{"formula": "V2CaO5", "sg": "Pmmn", "xc": "r²SCAN+rVV10", "largest spin moment on one atom [μB]": 0.767}